DFT results

compound & space group & functional & result \\
\hline
CoGa$_{2}$GeO$_{6}$ & C2/c, No. 15 & HSE06 & largest sphere-integrated Co moment magnitude 2.61 μ_B \\
LaCu2GaSi & I4mm & r2SCAN & shear modulus of elasticity 59.0 GPa; E 149 GPa; Poisson's ratio 0.26; calculated density 6.82 g cm⁻³; hydrostatic bulk modulus 102 GPa; Ranganathan–Ostoja-Starzewski anisotropy index 0.19 \\
TlC$_{3}$ON$_{3}$ & C2/c, No. 15 & r2SCAN & second-order elastic constant C$_{46}$ -1.4 GPa \\
TaNbMoRh & P4mm, No. 99 & r2SCAN & interband part of Im ε(ω) at a photon energy of 0.5 eV 60; interband part of Im ε(ω) at a photon energy of 0.75 eV 47; interband part of Im ε(ω) at a photon energy of 1 eV 41; interband part of Im ε(ω) at a photon energy of 1.25 eV 39; interband part of Im ε(ω) at a photon energy of 1.5 eV 38; interband part of Im ε(ω) at a photon energy of 2 eV 43 \\
Ba3Pd9SbP2 & P-3m1 & r2SCAN & plasma frequency 1.64 eV; square root of the mean-square Fermi velocity 1.98 ×10⁵ m/s; ρλ 40.9 ×10⁻¹⁶ Ω m²; lowest Drude plasma frequency 1.33 eV; largest principal plasma frequency 1.77 eV; ρ$_{0λ}$ along the best axis 36.9 ×10⁻¹⁶ Ω m² \\
Tl$_{2}$AgUS$_{4}$ & P2/m, No. 10 & r2SCAN+rVV10 & valence band edge splitting ΔE$_{v}$ between spin channels 0.08 eV; fully spin-polarised energy range at the bottom of the conduction band 0.55 eV \\
ordered Zr$_{0.5}$Ti$_{0.5}$Au$_{3}$ & C2/m, No. 12 & r2SCAN & Ti spin moment magnitude (with SOC) 0.66 μ_B \\
NiPdSe$_{3}$ & P2$_{1}$/m, No. 11 & r2SCAN & nearest-neighbour Ni–Se distance 2.34 Å; nearest-neighbour Pd–Se distance 2.47 Å \\
Y$_{2}$S$_{3}$ & P2$_{1}$/m, No. 11 & r2SCAN & second-order elastic constant C$_{11}$ 129 GPa; second-order elastic constant C$_{12}$ 36.4 GPa; second-order elastic constant C$_{13}$ 59.2 GPa; second-order elastic constant C$_{22}$ 132 GPa; second-order elastic constant C$_{23}$ 47.1 GPa; second-order elastic constant C$_{33}$ 138 GPa \\
Ta$_{2}$Mn$_{3}$Si & P6$_{3}$/mmc, No. 194 & r2SCAN & N(E$_{F}$) 0.74 per eV per atom \\
Li$_{2}$IrF$_{6}$ & P4$_{2}$/mnm, No. 136 & HSE06 & calculated E$_{g}$ 2.0 eV \\
Sm$_{3}$CuSnS$_{7}$ & P6$_{3}$, No. 173 & r2SCAN & effective mass of conduction electrons within the a–b plane 2.1 m_e; conduction-band effective mass along c 0.45 m_e \\